B3LYP gives SrNa6F8 (strontium sodium fluoride) in R-3 (lattice fixed to that of SrAg6F8) a calculated band gap E_g of 7.6 eV.
HSE predicts that ZnHfN2 (zinc hafnium nitride) in I-42d (+0.8% equibiaxial strain in (001)) has a calculated band gap E_g of 3.3 eV.
HISS gives HfMoSe2Te2 in P-3m1 a calculated band gap E_g of 0.0 eV.
HISS gives YLuO3 (yttrium lutetium oxide) in Pnma (ε_biax = +4.5% in the (001) plane, all other strains zero) a calculated band gap E_g of 6.4 eV.